Computed values

## gaseous InCl2(NC4H8), name: dichloro(pyrrolidino)indium
PBE0-D3(BJ)//ωB97X-D3(BJ) results
remark: not checked against measurements; the ion is at best metastable
adiabatic ionization energy: 7.57 eV

## gaseous GaH(NH2)2, name: diamidohydridogallium
ωB97M-V//ωB97X-D3(BJ) results
remark: not checked against measurements
adiabatic ionization energy: 8.92 eV

## gaseous WCl4(NEtMe), name: tetrachloro(ethylmethylamido)tungsten
ωB97M-V//ωB97X-D3(BJ) results
remark: not checked against measurements
adiabatic ionization energy: 7.91 eV

## gaseous GaMe2Br, name: bromodimethylgallium
PBE0-D3(BJ)//ωB97X-D3(BJ) results
remark: not checked against measurements
adiabatic ionization energy: 9.16 eV
adiabatic electron affinity: 0.53 eV
anion vertical detachment energy: 1.55 eV

## gaseous AlCl(dmp), name: chloro(3-dimethylaminopropyl)aluminium
ωB97M-V//ωB97X-D3(BJ) results
remark: not checked against measurements
adiabatic ionization energy: 5.11 eV

## gaseous AlH2(NHMe2), name: (dimethylamine)dihydridoaluminium
ωB97M-V//ωB97X-D3(BJ) results
remark: not checked against measurements
adiabatic ionization energy: 5.15 eV

## gaseous CF3CC
ωB97M-V//ωB97X-D3(BJ) results
remark: not checked against measurements
adiabatic ionization energy (the cation is rearranged): 9.77 eV

## gaseous GaMe2(NEt2), name: (diethylamido)dimethylgallium
ωB97M-V//ωB97X-D3(BJ) results
remark: not checked against measurements
adiabatic ionization energy: 7.27 eV

## gaseous GaCl(NEtMe), name: chloro(ethylmethylamido)gallium
r²SCAN-D4//ωB97X-D3(BJ) results
remark: not checked against measurements; the ion is at best metastable
adiabatic ionization energy: 7.00 eV

## gaseous MgBr2, name: magnesium dibromide
ωB97M-V//ωB97X-D3(BJ) results
remark: not checked against measurements
adiabatic ionization energy: 10.39 eV
vertical electron affinity: 0.51 eV
adiabatic electron affinity: 1.07 eV
anion vertical detachment energy: 1.80 eV

## gaseous Cr(CO)4, name: tetracarbonylchromium
B2GP-PLYP-D3(BJ)//ωB97X-D3(BJ) results
remark: this method's mean absolute error is over its lab check's limit; a ground state's spin is unsure
adiabatic ionization energy: 7.90 eV

## gaseous GaMe2(CO), name: carbonyldimethylgallium
ωB97M-V//ωB97X-D3(BJ) results
remark: not checked against measurements
adiabatic ionization energy: 5.81 eV